Simulation summary

Crystal, Space group, Functional, Magnetic moment per atom [μB/atom]
Cs2Hg3I6Br2, Cm, r2SCAN meta-GGA, 0.0
Na3PtAu2, Cmcm, r2SCAN meta-GGA, 0.0
titanium vanadium oxide (TiV4O5), P-1, r2SCAN meta-GGA, 0.0
calcium cobalt carbide (CaCoC), P42/mmc, r2SCAN meta-GGA, 0.0